Simulation summary

crystal & symmetry & system & functional & remark & result \\
\hline
AlN & - & complex of Y replacing Al and Zr replacing Al, charge 0, spin 1/2, about Cs symmetry, nucleus: N with 3 Al at 1.88 to 1.90 Å, 1 Zr at 2.15 Å and 1 Y at 2.93 Å, 2.15 Å from the atom with the most spin & r2SCAN on HSE06 geometries & - & ¹⁴N nuclear quadrupole coupling constant -0.83 MHz; spin density integrated over the atom's Voronoi cell 0.066 electrons \\
an O vacancy near the interface of HfO2/SiO2 on Si(110) & - & 0.9 Å into the amorphous HfO2 from interface 2, the first interface of SiO2 with HfO2, total charge +1, reaction: H in the O vacancy → the vacancy + H on a nearby anion & r2SCAN + transition-state theory with a kT/h prefactor & one path at one site in one model; not checked against measurements & log10 k$_f$ (k$_f$ in s⁻¹, ZPE-corrected) at 125 °C -26.7; log10 k$_f$ (k$_f$ in s⁻¹, ZPE-corrected) at 400 °C -10.3 \\
(V_N + 2F) defect near the interface of Al$_2$SiO$_5$ with the GaN(0001) substrate & - & 1.5 Å from the Al$_2$SiO$_5$/Ga-face GaN(0001) interface (interface 1), on the GaN side & r²SCAN & one site in one model; the defect moves or rebonds away from this site; includes a wider rearrangement of the stack; not checked against measurements & binding energy (positive if bound) relative to 2 separate atoms of interstitial F 5.1 Å into the GaN (Fermi level at the VBM of GaN) 6.17 eV; binding energy (positive if bound) relative to 2 separate atoms of interstitial F 5.1 Å into the GaN (Fermi level at mid-gap of GaN) 6.17 eV \\
zinc-blende InP & F-43m & Si on In's site next to interstitial H, charge +1, spin 1/2, about C3v symmetry, nucleus: In with 4 P at 2.54 to 2.55 Å, 2.55 Å from the atom with the most spin, mean of 3 alike & DD-PBE0 on HSE06 geometries & this charge is never the stable one; the isotropic part lacks core polarization & indium-115 isotropic HFC constant -37.8 MHz; axial component of the ¹¹⁵In hyperfine tensor, (A∥ − a$_{iso}$)/2 -1.16 MHz \\
WN & Pm-3m & C trapped at a vacancy of W & r2SCAN+rVV10 on rescaled r2SCAN geometries & not checked against measurements & common logarithm of the vacancy content per matrix atom that puts half of the C in C–vacancy complexes at 100 °C -15.4; common logarithm of the vacancy content per matrix atom that puts half of the C in C–vacancy complexes at 400 °C -9.0; common logarithm of the vacancy content per matrix atom that puts half of the C in C–vacancy complexes at 800 °C -6.0 \\
GaN & - & complex of Mn replacing Ga and a Ga monovacancy, charge -2, spin 3/2, about Cs symmetry, nucleus: Ga with 4 N at 1.94 to 1.95 Å, 3.2 Å from the atom with the most spin, mean of 2 alike, the lower in isotropic coupling's size of 2 such & PBEsol on HSE06 geometries & may be spin-contaminated; the isotropic part lacks core polarization & gallium-69 contact hyperfine constant 16.0 MHz; b(⁶⁹Ga) (axial hf term, A∥ = a + 2b) 1.05 MHz \\
initially bare monoclinic ZrO2(-111), then modified (O replaced by 2 Cl: 5.3 per nm²) & - & recoil ejection of ZrCl3 from the surface, kick along the outward normal to the group ZrCl3 as a whole, which has 3 Zr-Cl bonds to the surface and whose Zr lies 1.59 Å below the highest atom, 1.33 nm² cell at 0 K, one trajectory after a recoil of 2.031 eV, the departing fragment being the kicked atoms with any ligands that hung on them, less any that have broken away & r2SCAN molecular dynamics & may be off, as the trajectory didn't conserve energy well & maximum backward pull on the departing fragment 2.33 eV/Å; Δz of the departing fragment at the maximum restoring force 0.83 Å \\
reaction Ti(HN(CH3)2)(N(CH3)2)2CpN* → Ti(N(CH3)2)2CpN* + HN(CH3)2* on N/Ti-terminated TiN(100) & - & - & optB88-vdW//rev-vdW-DF2 & the same calculation in rev-vdW-DF2 missed its lab check; only an estimate, as no saddle converged & transition-state energy relative to the adsorbed reactant 0.27 eV \\
unmodified β-Mo$_2$N(001) surface & - & etch step *Mo + *NH2 + HF(g) → *Mo-F + NH3(g) (HF turning NH2 into NH3; once the site has reacted with 2 HF), 1.44 nm² supercell & r2SCAN+rVV10 & not checked against measurements; a barrierless path may exist; a better way to the gas may need less; a higher saddle may lie on the way; its electronic state is in doubt; r2SCAN+rVV10's magnetism here may be an artefact; the surface is metastable, as it has a lower form & effective activation energy E$_a$,eff (largest uphill climb from any state to a later one, desorption included) 1.94 eV \\
the aqueous cleavage of the Si-N bond of Si(NH2)2(OH)-N(SiH3)2 (a cluster model of silicon nitride) by water (helped by NH3) & - & 3 further explicit waters, etchant at 1 mol/L, associative path & PBE0-D3(BJ)/SMD//B3LYP-D4 & this method missed its lab check; probably overstates the barrier, as another protonated group would leave first; ωB97M-V's Si-N barriers are far below those from measured etch rates & Gibbs free energy barrier at 25 °C (largest rise from the reactants or any preceding minimum, including off-path minima) 82.5 kJ/mol; lg(k/s⁻¹) per bond from Eyring theory at 25 °C and c(etchant) = 1 mol/L -1.7 \\
cubic zinc-blende ZnO with 8.33% of the cations substituted by Li and 8.33% by Sc & - & 0 GPa, Zn$_{40}$Li$_4$Sc$_4$O$_{48}$ quasirandom supercell, single configuration & HSE06 on r2SCAN+rVV10 geometries & this method missed its lab check & calculated E$_{gap}$ (counting any defect levels) 2.7 eV \\
reaction Hf(HN(CH3)2)CpN* → HfCpN* + HN(CH3)2* on Hf/N-terminated HfN(100) & - & - & harmonic transition-state theory on r2SCAN+rVV10//rev-vdW-DF2 & the same calculation in rev-vdW-DF2 missed its lab check on barriers & log10(k$_1$/s⁻¹), forward step, T = 200 °C 8.9; log10(k$_1$/s⁻¹), forward step, T = 300 °C 9.6; log10(k$_1$/s⁻¹), forward step, T = 400 °C 10.0; log10 of the backward rate constant in site⁻¹ s⁻¹ at 300 °C and unit coverages 5.3 \\
glassy Ga$_2$O$_3$ & - & O atom (bonded to 3 Ga at 1.89 to 1.94 Å), defect-free, melt-quenched sample 6 & r2SCAN with semicore states & such values missed their lab check; a learned potential made the glass & ¹⁷O quadrupole coupling constant (C_Q) 5.86 MHz \\
threefold-coordinated C atom with one dangling bond and three Si neighbours, near the interface between SiO$_2$ and the polar (0001) and (000-1) faces of 4H-SiC (model no. 2) & - & 0.8 Å into the 4H-SiC from interface 2, the C face, (000-1), of 4H-SiC against SiO2, total charge 0, reaction: C• + H2 → C-H + H & RPBE & one path at one site in one model; no saddle lies above both ends; the same calculation in HSE06 missed its lab check & energy of the transition state relative to the final state 0.04 eV \\
the reactant complex of the gas-phase ligand exchange BHCl2 + AlH3 → BH2Cl + AlH2Cl & - & singlet & ωB97M-V//ωB97X-D3(BJ) & not checked against measurements & H(298 K) − ΣH(free reactants, 298 K) -79.2 kJ/mol \\
α-NbO2 & I41/a & Si on O's site, on the 16f site with 3 Nb neighbours at a mean 2.04 Å & DD-RSH-CAM & this charge state isn't settled & minimum Si–O interatomic distance in charge state +6 1.66 Å; Si dopant offset from the lattice site at q = +6 1.74 Å; minimum Si–O interatomic distance in charge state +4 1.66 Å; Si dopant offset from the lattice site at q = +4 1.67 Å; minimum Si–O interatomic distance in charge state +1 1.71 Å; Si dopant offset from the lattice site at q = +1 1.53 Å \\